Simulation summary

crystal, symmetry, system, theory, remark, result
Cl⁺ fragment ion production via e⁻ + VOCl3 → VOCl2 + Cl⁺ + 2e⁻ in the gas phase, -, -, ωB97M-V//ωB97X-D3(BJ), "not checked against measurements; unsure, as CCSD(T) disagrees", "E_th (thermochemical, 0 K) 16.01 eV"
surface reaction WHBr_ads → WH_ads + Br_ads on single-crystal W(110), -, -, RPBE//rev-vdW-DF2, this method puts whole depositions too far uphill, "reaction energy relative to isolated adsorbed species, without coadsorbate interactions 0.36 eV"
LuRu, Pm-3m, r2SCAN structure, LAK + Boltzmann transport with a constant mean free path, the same calculation in r2SCAN missed its lab check, "ordinary Hall effect (OHE) coefficient at 295 K (weak field, negative for electrons) 0.992 ×10⁻¹⁰ m³/C"
bixbyite In2O3, -, "Ni replacing In, charge -1, spin 1, on the In site with 6 O at a mean 2.18 Å, about S6 symmetry, nucleus: Ni with 6 O at 2.15 Å, part of the defect and with the most spin", PBEsol on HSE06 geometries, "transition-metal guests' couplings missed their lab check; the orbital term is left out, and may be large", axial nickel-61 hyperfine coupling constant b (convention A∥ = a + 2b) 3.12 MHz
F on O's site in amorphous In-Ga-Zn oxide (In:Ga:Zn = 2:1:2), -, "at an O site originally bonded to Ga at 1.82 Å, Ga at 1.85 Å, Zn at 1.98 Å", DD-PBE0, a learned potential made the glass; not checked against measurements; one site in one model, "reaction energy for filling the oxygen vacancy with ½F2 (charge state 0 → +1, Fermi level at the CBM, negative if favorable) -4.30 eV; reaction energy for filling the oxygen vacancy with ½F2 (charge state +2 → +1, Fermi level at the CBM, negative if favorable) -4.44 eV"
amorphous HfO2 with 6.7 OH per nm², -, "surface Hf atom (bonded to 6 O, and to O of the adsorbate; 3.1 Å below the adsorbate-free surface's top heavy atom; one of 2 alike) beside adsorbed atomic O, coverage 0.84 per nm²", r²SCAN ΔSCF on r²SCAN+rVV10 geometries, "its lab check passed, but had no case like this; one small patch, and a learned potential made the glass; a bond of the surface opens; less sure for a transition metal in a compound", "ΔBE(Hf 4f7/2) vs. the substrate peak 0.23 eV; initial-state contribution to the Hf 4f7/2 core-level shift relative to the substrate peak 0.10 eV; Hf 4f7/2 XPS shift due to final-state effects, measured from the substrate's own peak 0.13 eV"
non-crystalline In–Ga–Zn oxide with [In]:[Ga]:[Zn] = 1:3:2, -, "Ga atom (bonded to 4 O at 1.81 to 1.92 Å) (the lower in coupling of 2 such), no defects, quench #5", DFT-r2SCAN, such values missed their lab check; a learned potential made the glass, ⁷¹Ga QCC (C_Q) 18.5 MHz; asymmetry parameter η of the electric field gradient tensor 0.79
3C-SiC (F-43m) with As on 6.25% of the Si sites (3.0×10²¹ cm⁻³), -, "periodic array of neutral dopants, at the undoped r2SCAN lattice, no spin-orbit coupling", TASK on r²SCAN geometries, not checked against measurements, calculated bandgap of the undoped material 1.990 eV
fcc Rh(111)/N/fcc Rh(111) junction with 3.6 N atoms per nm², -, "bottom-up layer sequence, 0° between close-packed rows, leads aligned with one another", DFT-PBEsol, the same calculation in r2SCAN missed its lab check; an idealized interface, work of separation at the weakest cut 3.62 J/m2
orthorhombic Hf0.5Zr0.5O2(100) on amorphous SiO2, -, O atom (bonded to 2 Hf at 2.06 to 2.11 Å and 1 Zr at 2.14 Å; 2.7 Å from the defect's centre; 5.7 Å into the orthorhombic Hf0.5Zr0.5O2 from the interface) at an O vacancy (charge +1; spin moment 1 μB; 3.0 Å into the orthorhombic Hf0.5Zr0.5O2 from the interface) in a stack, HSE06 ΔSCF, atoms' shifts narrowly missed their lab check; one small model of the interface; the alloy is an ordered stand-in; the mean of any spin-split line, core-level O 1s binding-energy shift (relative to the mean line inside the orthorhombic Hf0.5Zr0.5O2 without the defect) 0.08 eV
gas-phase reaction Al(CH2CHCH2)(N(CH3)2)2 → Al(N(CH3)2) + CH3N(CH3)CH2CHCH2, -, -, r²SCAN-D4//PBE0-D3(BJ), not checked against measurements, reaction enthalpy at 298 K 230.8 kJ/mol
nitrogen substituting for oxygen in amorphous indium gallium oxide with In:Ga = 1:2, -, mean over 3 sites with 3 Ga around the replaced O, DFT-HSE06, "a learned potential made the glass; not checked against measurements, and a related check on crystals missed; a single hole may be bound too weakly", donor ionization energy (+1/0) 1.03 eV; (0/-1) defect level below the bottom of the conduction band 0.98 eV; (+1/0) defect level above the top of the valence band 1.90 eV; acceptor ionization energy (0/-1) 1.95 eV
the aqueous cleavage of the Ge-H bond of Ge(SiH3)2(OH)-H (a cluster model of SiGe) by F⁻, -, "3 further explicit waters, etchant at 1 mol/L, associative path", LC-ωPBE-D3(BJ)/SMD//B3LYP-D4, this method missed its lab check; the change with temperature is unreliable; ωB97M-V's barriers for Ge and SiGe are far above those from measured etch rates, log10 of the reaction rate per bond in 1/s from the Eyring equation at 80 °C with 1 M etchant -11.5
gaseous AsOCl2, -, name: dichlorooxoarsenic, ωB97M-V without VV10//ωB97X-D3(BJ), not checked against measurements, static electronic polarizability (α_xx + α_yy + α_zz)/3 9.83 Å^3
gas-phase reaction WCl4 + H2 → WHCl3 + HCl, -, -, CCSD(T)//PBE0-D3(BJ), not checked against measurements; oxidative addition wasn't searched, one-step activation enthalpy at 298 K relative to the separated reactants 123.7 kJ/mol
the Si adatom on Pt-terminated I4/mmm Pt2Si(101), -, "ideal cut, lowest-energy termination", DFT-r2SCAN, not checked against measurements; this ideal face wouldn't be stable in equilibrium, effective formation energy at 300 °C relative to the stoichiometric bulk crystal 1.04 eV